Compound  System  Functional  Remark  Cu 2p3/2 binding energy (referenced to the Fermi level, calibrated to one measured line) [eV]  Copper 2p3/2 core-electron binding energy shift (ΔCEBE) from the same level in the substrate [eV]  Cu 2p3/2 XPS shift due to initial-state effects, measured from the substrate's own peak [eV]  Final-state contribution to the Cu 2p3/2 core-level shift relative to the substrate peak [eV]
uncovered (100) face of copper  surface Cu atom (bonded to 8 Cu, and to O of the adsorbate; 0.1 Å above the adsorbate-free surface's top heavy atom; one of 4 alike) beside reacted N2O (split into N2 (on Cu) and O (on Cu)), surface concentration Γ = 0.99 nm⁻²  r2SCAN ΔSCF on r2SCAN+rVV10 geometries  other products may be lower  932.34  -0.46  -0.52  0.06